{"compound": "O₂ interstitial in amorphous In-Ga oxide with a cation ratio of In:Ga = 3:1", "system": "at the edge of a void, where it stays an S = 1 O₂ molecule at net charge 0, neither O attached to a metal atom", "method": "HSE06 (relaxed in HSE06)", "remark": "a learned potential made the glass; not checked against measurements, and a related check on crystals missed; one site in one model", "E_c − ε(0/2-) [eV]": 0.37, "E_c − ε(0/1-) [eV]": 0.61, "E_c − ε(1-/2-) [eV]": 0.13}
{"compound": "hydroxylated (1̄11) surface of monoclinic HfO₂ with 2.3 terminal and 2.3 bridging OH groups per nm²", "system": "surface Hf atom (bonded to 6 O, and to Cl of the adsorbate; 2.0 Å below the adsorbate-free surface's top heavy atom; one of 3 alike) beside the adsorbed product of the step O-H* + MoOCl4 → O-MoOCl3* + HCl, 0.76 nm⁻² coverage", "method": "PBEsol ΔSCF on r2SCAN+rVV10 geometries", "remark": "its lab check passed, but had no case like this; the product may have lower forms; less sure for a transition metal in a compound", "Hf 4f7/2 binding energy shift relative to the substrate peak [eV]": 0.20}
{"compound": "TiN", "space_group": "Fm-3m", "system": "B step (close-packed, with a triangular microfacet) on the N-ended (111) surface, unreconstructed, one layer high, from the vicinal (221) surface with terraces 8.6 Å wide, lowest-energy edge termination in PBEsol at midway chemical potentials, whose least coordinated atom is N with 3 neighbours, with 0.67 fewer N atoms per period than the crystal and its terraces would have", "method": "r2SCAN+rVV10 on rescaled PBEsol geometries", "remark": "this method missed its lab check; the unreconstructed terrace may be unstable against steps", "E_step per period (μ halfway between the pure-element limits) [meV]": -210, "step energy per unit length at chemical potentials midway between the pure-element limits [meV/Å]": -70.3, "titanium-rich step-edge formation energy per repeat (μ_Ti at its pure-element value) [meV]": -1574, "nitrogen-rich step-edge formation energy per repeat (μ_N at its pure-element value) [meV]": 1153}
{"compound": "gaseous LaCp3(NHMe2)", "method": "PBE0-D3(BJ)", "closest La-C separation between the central atom and its ligands [Å]": 2.813, "longest lanthanum-carbon distance from centre to ligand [Å]": 2.884, "La-N bond length (central atom to ligand) [Å]": 2.749, "IAO atomic charge at the La centre [e]": 1.08, "net atomic charge of the central lanthanum atom by Bader partitioning [e]": 1.89}
{"compound": "gaseous FeCl(CO)4", "system": "name: tetracarbonylchloroiron", "method": "ωB97M-V without VV10//ωB97X-D3(BJ)", "remark": "not checked against measurements", "isotropic static electronic polarizability [Å^3]": 15.1}
{"compound": "substitutional N at the O site in amorphous InGaZnO₄", "system": "mean for 3 sites with 3 indium and 1 gallium next to the oxygen being replaced", "method": "HSE06", "remark": "a learned potential made the glass; not checked against measurements, and a related check on crystals missed; a single hole may be bound too weakly", "effective Hubbard correlation energy U of the defect [eV]": -0.19}
{"compound": "ligand-exchange intermediate for CuCl(g) + AlH₃(g) → CuH(g) + AlH₂Cl(g)", "system": "off-path singlet with both the original and the newly formed bonds", "method": "ωB97X-D3(BJ)", "r_Cu–Cl (bond cleaved in the reaction) [Å]": 2.25, "MBO of the Cu–Cl bond that breaks in the reaction": 0.53, "r_Al–H (bond cleaved in the reaction) [Å]": 1.82, "MBO of the Al–H bond that breaks in the reaction": 0.47, "Cu-H bond distance (bond that forms during the reaction) [Å]": 1.61, "Mayer bond order (MBO) of the Cu–H bond created during the reaction": 0.51}
{"compound": "boron diffusion from below toward the Ru(0001) surface", "system": "B coverage 1.7 nm⁻², lowest-energy subsurface site (depth ≤ 2.15 Å) → lowest-energy adsorption site", "method": "RPBE on rescaled rev-vdW-DF2 geometries", "remark": "not checked against measurements", "overall classical barrier height (ZPE excluded) [eV]": 1.06}
{"compound": "MoCp(CO)2(NO) adsorbed on Mo(110) precovered with 9.1 NH per nm²", "system": "1.75 nm² surface supercell", "method": "rev-vdW-DF2", "longest C–O bond in the adsorbed species [Å]": 1.36, "d_Mo–N of the adsorbed species [Å]": 2.08, "d_N–O of the adsorbed species [Å]": 1.44}
{"compound": "the reaction MoO(NH2)Cl4* → MoOCl4* + NH2* on Mo/N-terminated β-Mo2N(001)", "method": "harmonic transition-state theory on r2SCAN+rVV10//rev-vdW-DF2", "remark": "the same calculation in rev-vdW-DF2 missed its lab check on barriers; may include the slab's own magnetism; the barrier may be too low, as DFT didn't follow the whole path", "decadic logarithm of the forward rate coefficient in s⁻¹ at 200 °C": 6.4, "decadic logarithm of the forward rate coefficient in s⁻¹ at 300 °C": 7.5, "decadic logarithm of the forward rate coefficient in s⁻¹ at 400 °C": 8.3}
{"compound": "a-SiO₂ surface at a coverage of 4.1 F nm⁻²", "system": "etch step (*O)2SiF2 + HF(g) + NH3(g) → (*O)SiF3 + *OH + NH3(g) (HF breaking the Si-O back bond, with NH3 as the proton's relay), at the silicon atom that originally has 1.56 and 1.58 Å Si-F bonds and 1.60 and 1.61 Å Si-O bonds, losing the 1.61 Å bond, 1.45 nm² per cell", "method": "HSE06-D3(BJ)//r2SCAN+rVV10", "remark": "one edge is a state of the slab's back; one patch of a glass that a learned potential made; one site of one small amorphous model; the surface is metastable, as it has a lower form", "calculated pre-reaction bandgap of the thin slab with surface states [eV]": 7.63, "E_HOMO − E_vac of the slab before reaction [eV]": -9.82, "E_LUMO − E_vac of the slab before reaction [eV]": -2.19, "calculated electronic gap of the thin product slab (surface states included, no gas-phase products present) [eV]": 7.63, "vacuum-aligned highest occupied level of the product slab, free of gaseous products [eV]": -9.73, "lowest unoccupied energy level of the slab relative to vacuum after the reaction step and removal of any gaseous product [eV]": -2.09}
{"compound": "O interstitial in amorphous In-Ga-O (In:Ga = 2:1)", "system": "at a site where it rests at charge 0 as a peroxide ion, with O bonded to Ga at 2.14 Å, In at 2.24 Å, In at 2.44 Å, and O bonded to Ga at 2.05 Å, In at 2.23 Å, In at 2.40 Å, In at 2.63 Å, Fermi level at the conduction band minimum, against ½O2", "method": "HISS", "remark": "a learned potential made the glass; not checked against measurements, and a related check on crystals missed; a single hole may be bound too weakly; one site in one model", "defect formation energy E^f[X^q] for q = -1 [eV]": -0.11}